Computed values

At the detailed balance with unit sticking on RPBE//rev-vdW-DF2 level, CH2CCH2 adsorbed on Mo(321) (remark: the same calculation in rev-vdW-DF2 missed its lab check on binding energies) shows a log10 of the desorption rate constant in s⁻¹ at 200 °C of -2.4, a log10 of the desorption rate constant in s⁻¹ at 300 °C of 1.1 and a log10 of the desorption rate constant in s⁻¹ at 400 °C of 3.6.